NaScTe<sub>2</sub> [R-3m] / r2SCAN meta-GGA / formation energy from the elements -1.4 eV per atom
chalcopyrite CuAlSe2 [I-42d], -1.5% biaxial strain in the (100) plane / MS-B86bl / hole eff. mass (directional harmonic avg.) 0.447 m₀ / elastic strain energy 3.175 meV/atom / average in-plane normal stress (+ tensile, − compressive) -1.378 GPa